amorphous HfO2 with 6.7 F/nm², ligand transfer F* + B(CH3)3 → CH3* + BF(CH3)2, which hands CH3 to a top Hf atom (originally bonded to 5 F and 1 O), 1.19 nm² cell by RPBE//r²SCAN+rVV10 (remark: r2SCAN+rVV10 missed its lab check on barriers; a lower path may exist; one patch of a glass that a learned potential made; the surface is metastable, as it has a lower form) -> activation barrier relative to the adsorbed state 0.54 eV, ETS − E_separated reactants 1.14 eV, Ea,rev (from the adsorbed products) 0.23 eV, highest overall barrier between any state and a later state, with the desorption step counted 1.14 eV
diamond (110) (H-terminated apart from the reacting site), reaction C2H4(g) → C2H4* (addition to dangling bonds; one C atom bonds to the bare site) at a bare C atom, a neighbouring C bears H, 1.07 nm² cell by ωB97M-V//r²SCAN+rVV10 with a CCSD(T) cluster correction (remark: r2SCAN+rVV10 missed its lab check on barriers) -> activation barrier relative to the adsorbed state 0.65 eV, ETS − E(separated reactants) 0.40 eV, reverse reaction barrier 0.52 eV, ΔE‡_overall, largest rise from any state to a subsequent one 0.65 eV